Computed values

When the Al self-interstitial (Al_i) in w-aluminum nitride (defect charge -1, C1 point symmetry) is calculated with HSE06 at r2SCAN's lattice (remark: the structure may be metastable in r2SCAN; the structure changed as it relaxed), the shortest Al–N bond length at the defect is 1.831 Å.